TPSS predicts that CuPt-ordered AlGaAs$_2$ (R3m) (under uniaxial strain of +1.2% in the [0001] direction) has a computed band gap of 0.95 eV. PET-OMat-S (machine-learned potential) predicts that half-Heusler TiCoAs (F-43m) (at 5 GPa) (remark: without LO-TO splitting) has a highest Γ-point phonon frequency of 292 cm⁻¹. rev-vdW-DF2 predicts that hexagonal MoWSe$_2$Te$_2$ (P-6m2) (-0.5% (0001) biaxial strain) has a mean atomic volume of 22.7 Å³/atom. r²SCAN predicts that Ta2O5 (Pmmn) (+2.25% biaxial strain in the (001) plane) (remark: doubtful: it includes the strain energy of another functional's geometry) has an energy relative to the unstrained structure of 17.20 meV/atom. GGA-PBE gives orthorhombic Ni$_2$WSi$_3$ (Pmc2$_1$) a mean atomic volume of 13.1 Å³/atom. AM05+SOC gives cubic NaH (Fm-3m) a computed band gap of 3.67 eV. GGA-PBEsol gives In3GaN2As2 (P3m1) a mean atomic volume of 20.0 Å³/atom. GW (G0W0@PBE) gives InGaSe2 (P63mc) a computed band gap of 1.16 eV.